[DFT-r2SCAN] Ca3MoO6 (P21/c), at 300 K: cutoff frequency for 50% of the phonon heat transport = 66 cm-1, cutoff frequency for 90% of the phonon heat transport = 293 cm-1
[r2SCAN+rVV10] SrYAgTe3 (Cmcm): calculated band gap = 1.1 eV
[r2SCAN+U] BiFeIn2O6 (R3): hull distance = 94 meV per atom, crystallographic density D_x = 7.57 g/cm³, formation energy per atom including spin-orbit coupling = -1.595 eV atom⁻¹
[r2SCAN+rVV10 and r2SCAN] Mg2TeSe (P3m1) (remark: signs depend on the cell's orientation): e15 coefficient = 0.13 C m⁻², e22 coefficient = -0.07 C m⁻², e31 coefficient = 0.15 C m⁻², e33 coefficient = -0.42 C m⁻²
[DFT-r2SCAN] Ca4P2Te (I-42d) (remark: signs depend on the cell's orientation): frequency-doubling coefficient d14 = 5.06 pm/V
[DFT-r2SCAN] DyNiBi (F-43m) (remark: signs depend on the cell's orientation): e14 coefficient = 0.20 C m⁻²
[DFT-r2SCAN] Mg2CdO3 (P-3m1), at 600 K: 50% quantile of the κ_L-weighted phonon frequency distribution for a 100 nm grain size = 149 cm-1, 90% quantile of the κ_L-weighted phonon frequency distribution for a 100 nm grain size = 364 cm-1
[r2SCAN+SOC] Hg4Te3S (P-4m2), holes in the valence band (remark: The undoped crystal's own electrons and holes change the coefficient by 10 μV/K or more up to 10¹⁹ per cm³ at 300 K, up to 10²⁰ at 600 K and up to 10²⁰ at 900 K, and the second set's often at heavier doping and lower temperature too. Those values, of which some even have their sign reversed, hang on the gap, and on giving electrons and holes the same relaxation time. r2SCAN usually makes a gap too narrow. HSE06 gives these bands a gap of 0.02 eV): maximum power factor divided by relaxation time at 300 K = 4.0 ×10¹⁰ W/(m K² s), maximum power factor divided by relaxation time at 600 K = 10 ×10¹⁰ W/(m K² s), maximum power factor divided by relaxation time at 900 K = 22 ×10¹⁰ W/(m K² s)